Computed values

Formula & Symmetry & System & Method & Remark & Binding energy of the solute–vacancy pair (positive values mean binding) [eV] \\
\hline
W2C & P-31m & Rh migration by the vacancy mechanism, on W's site, paired with a vacancy of W & RPBE on r²SCAN geometries & not checked against measurements & 0.36 \\